Simulation summary

amorphous InGaZnO$_4$ (a-InGaZnO$_4$), In atom (bonded to 5 O; 2.66 Å from the defect) at interstitial H (charge +1; as a hydroxyl; nearest metals Ga at 2.3 Å, In at 2.7 Å, In at 2.8 Å, Ga at 2.8 Å and In at 3.0 Å) / r2SCAN meta-GGA (remark: such values missed their lab check, which had only other elements; a learned potential made the glass) / quadrupole coupling C_Q of ¹¹⁵In -189 MHz / field-gradient asymmetry η 0.76